orthorhombic lutetium tungstate was studied in DFT-r2SCAN (remark: without LO-TO splitting), where its top optical phonon equals 1023 cm-1.
Within r²SCAN+U, AgFe3(SO4)2(OH)6 (space group R-3m) (remark: without LO-TO splitting) is found to have a top optical phonon of 3578 cm-1.
SrHf(BO3)2 (space group R-3) was studied in DFT-r2SCAN (remark: without LO-TO splitting), where its top optical phonon equals 1254 cm-1.
cubic TiV2O4 (space group No. 227) was studied in PBEsol+U (remark: without LO-TO splitting), where its top optical phonon equals 685 cm-1.
monoclinic Cr3O8 (space group No. 12) was studied in r²SCAN+U+rVV10 (remark: without LO-TO splitting), where its top optical phonon equals 1066 cm-1.
GaCrF6 (space group R-3) was studied in r²SCAN+U (remark: without LO-TO splitting), where its top optical phonon equals 657 cm-1.
Within r²SCAN+rVV10, trigonal ordered W0.5Mo0.5Te0.5Se0.5S (space group No. 156) (remark: without LO-TO splitting) is found to have a top optical phonon of 450 cm-1.
pyrite-type GeN2 was studied in DFT-r2SCAN (remark: without LO-TO splitting), where its top optical phonon equals 984 cm-1.
MoSi2-type OsAl2 was studied in DFT-r2SCAN (remark: without LO-TO splitting), where its top optical phonon equals 472 cm-1.
rhombohedral AuGaO2 (space group No. 166) was studied in DFT-r2SCAN (remark: without LO-TO splitting), where its top optical phonon equals 679 cm-1.
monoclinic CaCuVTe3 (space group No. 11) was studied in r²SCAN+rVV10 (remark: without LO-TO splitting), where its top optical phonon equals 208 cm-1.
orthorhombic Ca4MgS5 (space group No. 71) was studied in DFT-r2SCAN (remark: without LO-TO splitting), where its top optical phonon equals 328 cm-1.
orthorhombic Sc2HfS5 (space group No. 63) was studied in DFT-r2SCAN (remark: without LO-TO splitting), where its top optical phonon equals 407 cm-1.
Within r²SCAN+rVV10, rhombohedral Na4CdP2 (space group No. 166) (remark: without LO-TO splitting) is found to have a top optical phonon of 354 cm-1.
Within DFT-r2SCAN, rhombohedral Sc6CrO12 (space group No. 148) (remark: has imaginary modes; without LO-TO splitting) is found to have a top optical phonon of 735 cm-1.
Within DFT-r2SCAN, Ca2HfRuO6 (space group P21/c) (remark: has imaginary modes; without LO-TO splitting) is found to have a top optical phonon of 784 cm-1.
tetragonal Tl5Hg2I4Br5 (space group No. 140) was studied in r²SCAN+rVV10 (remark: without LO-TO splitting), where its top optical phonon equals 150 cm-1.
Within DFT-r2SCAN, monoclinic zinc iodate (space group No. 4) (remark: without LO-TO splitting) is found to have a top optical phonon of 818 cm-1.
Zr6Pd7Ga16 (space group Fm-3m) was studied in DFT-r2SCAN (remark: has imaginary modes; without LO-TO splitting), where its top optical phonon equals 250 cm-1.
tetragonal Sr3CrSbO7 (space group No. 107) was studied in r²SCAN+U (remark: without LO-TO splitting), where its top optical phonon equals 746 cm-1.
Ca2AsI (space group R-3m) was studied in r²SCAN+rVV10 (remark: without LO-TO splitting), where its top optical phonon equals 237 cm-1.
tetragonal Zr4Fe4Si7 (space group No. 139) was studied in DFT-r2SCAN (remark: without LO-TO splitting), where its top optical phonon equals 454 cm-1.
tetragonal NaBiCu2F8 (space group No. 97) was studied in DFT-r2SCAN (remark: without LO-TO splitting), where its top optical phonon equals 505 cm-1.
cubic Ca3PI3 (space group No. 214) was studied in r²SCAN+rVV10 (remark: without LO-TO splitting), where its top optical phonon equals 275 cm-1.
orthorhombic copper indium ditelluride (space group No. 31) was studied in r²SCAN+rVV10 (remark: without LO-TO splitting), where its top optical phonon equals 190 cm-1.
CH3N4NaO2 (space group P21/c) was studied in r²SCAN+rVV10 (remark: without LO-TO splitting), where its top optical phonon equals 3675 cm-1.
Within DFT-r2SCAN, monoclinic ZnNbO3F (space group No. 12) (remark: without LO-TO splitting) is found to have a top optical phonon of 951 cm-1.
Within DFT-r2SCAN, Ba3ScRhO6 (space group R-3c) (remark: without LO-TO splitting) is found to have a top optical phonon of 577 cm-1.
Within DFT-r2SCAN, orthorhombic GaGeF5 (space group No. 71) (remark: has imaginary modes; without LO-TO splitting) is found to have a top optical phonon of 553 cm-1.
C2H6MgO6 (space group P21/c) was studied in r²SCAN+rVV10 (remark: without LO-TO splitting), where its top optical phonon equals 3478 cm-1.
Within DFT-r2SCAN, monoclinic BaCu2RhF8 (space group No. 12) (remark: has imaginary modes; without LO-TO splitting) is found to have a top optical phonon of 516 cm-1.
Within DFT-r2SCAN, monoclinic GaTa(PO4)2(SO4) (space group No. 9) (remark: has imaginary modes; without LO-TO splitting) is found to have a top optical phonon of 1350 cm-1.